First-principles data

At the r²SCAN level, a (100)-oriented slab of ytterbium ruthenium silicide YbRu2Si2 (thickness of about 8 Å, with substitution of the outermost Ru by Au) shows a work function of 4.30 eV. According to r2SCAN+SOC, a carbon-on-nitrogen substitution (CN) in calcium tin nitride Ca4Sn2N (space group I4_1/amd) (sublattice concentration 1/4) has a density of states within about 0.4 eV of the Fermi level of 0.435 states/eV per atom.